Calculated properties

Q: What does r2SCAN on r2SCAN+rVV10 geometries give for the reaction Si-O + H2 → Si-H + H-O of one molecule with one Si-O bond in a-MgSiO3 (at one 1.63 Å bond picked as typical, with the attacked Si bonded to 4 O, and the leaving O to 1 Si and 2 Mg at angles of 117° and 125° to the bond) (remark: the same calculation in r2SCAN+rVV10 missed its lab check on reaction energies; a learned potential made the glass; other bonds change too; the search is unsure in glasses with a metal)?
A: The reaction energy ΔE referenced to the isolated molecule and the bare glass, negative if favorable is 1.95 eV.

Q: What does rev-vdW-DF2 give for SiHCl3(ads) → SiHCl2(ads) + Cl(ads) on C54 TiSi2(111) (Si termination, CH3CH(CH3)O precoverage 4.4 nm⁻²) (1.36 nm² cell) (remark: not checked against measurements; the surface itself rearranges; the layer rearranges into a lower form than its reference; the layer rearranges into a higher form than its reference, and a lower one may exist; an adsorbed state may be short-lived; the layer has a lower arrangement that the search missed; the search may have missed a lower arrangement of the layer)?
A: The reaction energy at infinite separation of the adsorbed species is 0.81 eV.

Q: What does rev-vdW-DF2 give for scission of surface-bound CHCHCCHCHCHCCO into surface-bound CHCHCCHCHCHC and CO on Rh(100) (remark: not checked against measurements)?
A: The reaction energy at infinite separation of the adsorbed species is -0.64 eV.

Q: What does RPBE//rev-vdW-DF2 give for CH3C(CH)CH3* → CH3C(C)CH3* + H* on the Al-terminated D0₂₃ ZrAl3(110) surface (remark: not checked against measurements)?
A: The reaction energy at infinite separation of the adsorbed species is 0.59 eV.

Task: estimate the RPBE//rev-vdW-DF2 result for CH3CH* dissociation into CH3* and CH* on the Hf/N-terminated HfN(100) surface (remark: not checked against measurements).
Answer: reaction energy at infinite separation of the adsorbed species 0.32 eV

Task: estimate the optB88-vdW//rev-vdW-DF2 result for the reaction Ni(CH3N(CH3)CH2C(CH3)O)(dmap)* → Ni(dmap)* + CH3N(CH3)CH2C(CH3)O* on Ni/Si-terminated NiSi(010) (axes b < a < c) (dmap: 1-dimethylamino-2-propoxide) (remark: this method puts whole depositions too far uphill).
Answer: reaction energy at infinite separation of the adsorbed species -2.10 eV

Task: estimate the optB88-vdW//rev-vdW-DF2 result for Ir(cyclo[CCH2CH2CHCHCH2CH2CH])* → Ir* + cyclo[CCH2CH2CHCHCH2CH2CH]* on Ir(211) with 3.7 O/nm² preadsorbed (1.09 nm² cell) (remark: this method puts whole depositions too far uphill).
Answer: reaction energy at infinite separation of the adsorbed species 1.07 eV

Q: What does r2SCAN+rVV10//rev-vdW-DF2 give for the reaction CH3CH2CH2CH2* → CH3CH2CH2CH* + H* on Si-terminated ZrSi2(021) (axes c < a < b) (remark: not checked against measurements)?
A: The reaction energy at infinite separation of the adsorbed species is 0.34 eV.

Q: What does RPBE//rev-vdW-DF2 give for the elementary step C2H4* + * → CH2CH* + H* on NiAl(100) with Al termination (remark: not checked against measurements)?
A: The reaction energy at infinite separation of the adsorbed species is 0.25 eV.

Q: What does PBE0-D3(BJ) on r2SCAN+rVV10 geometries give for the reaction Si-H + HBr → Si-Br + H2 of one molecule with one Si-H bond in non-crystalline SiCN hydrogenated to 21 at.% H (cell formula Si46N32C26H28) (at one 1.49 Å bond picked for a low transition state, with the attacked Si bonded to H at 1.49, N at 1.81, C at 1.94 and C at 2.13 Å, and the leaving H to 1 Si) (remark: the same calculation in r2SCAN+rVV10 missed its lab check on reaction energies; the glass is a bond-switching model; this glass's gap and easiest reactions may be those of defects)?
A: The reaction energy (relative to the gas-phase molecule and pristine glass, by-product in the gas phase, negative if exothermic) is -0.84 eV.

Q: What does RPBE//rev-vdW-DF2 give for the reaction tmm* → CH2C(CH)CH2* + H* on Al-terminated Ni2Al3(10-11) (tmm: trimethylenemethane) (remark: not checked against measurements)?
A: The reaction energy at infinite separation of the adsorbed species is 0.40 eV.

Q: What does RPBE//rev-vdW-DF2 give for the decomposition of chemisorbed or physisorbed CCHN to surface-bound CHC and N on Co/Si-terminated CoSi2(110) (remark: not checked against measurements)?
A: The reaction energy at infinite separation of the adsorbed species is 0.68 eV.